Computed values

| Crystal | Symmetry | Method | Remark | ΔH_mix relative to Ba₂LaRuO₆ (Fm3̄m) and Ba₂LaRuS₆ (Fm3̄m) [meV per atom] |
|---|---|---|---|---|
| Ba2LaRuS2O4 | I4/mmm | hybrid DFT (HSE06) | not the ground state; doubtful: it includes the strain energy of another functional's geometry | 111.0 |
| Ba2LaRuS5O | I4mm | HISS | not the ground state; doubtful: it includes the strain energy of another functional's geometry | 2.114 |
| Ba₂LaRuS₃O₃ | Fmm2, orthorhombic | DFT (r2SCAN) | doubtful: the cell and its end members may not have kept one structure | 67.23 |